At the r²SCAN level, an In atom (bonded to 6 O at 2.13 to 2.46 Å) in amorphous InGaZnO4 of low density (5.53 g/cm³) (defect-free, quenched sample 1) (remark: such values missed their lab check, which had only other elements; a learned potential made the glass) shows a nuclear quadrupole interaction constant C_Q(¹¹⁵In) of -169 MHz and an asymmetry parameter η of the electric field gradient tensor of 0.62.